{"formula": "orthorhombic Ta13W6Pb", "sg": "No. 63", "xc": "r2SCAN+rVV10", "elongation of the Wulff shape": 1.1, "Wulff shape flatness": 6.74, "area fraction of the dominant facet family in the Wulff shape [%]": 79, "⟨γ⟩_Wulff [J/m2]": 0.95, "formation energy ΔE_f for a 5 nm crystallite [eV atom⁻¹]": 0.211, "ECS sphericity": 0.52}
{"formula": "Os3AlSi2", "sg": "P-3m1", "xc": "DFT (r2SCAN)", "average energy of a set of vacancies [eV]": 1.83}
{"formula": "tetragonal Pd4ZnAlI", "sg": "No. 123", "xc": "DFT (r2SCAN)", "compression modulus [GPa]": 79}
{"formula": "orthorhombic TiGe (110) surface", "sg": "No. 62", "xc": "DFT (r2SCAN)", "vacuum work function [eV]": 4.0}